DFT results

According to r2SCAN, the Σ9 (111)/(-1-15)[1-10] asymmetric tilt grain boundary in bcc W has a d_min(W-W) of 2.50 Å.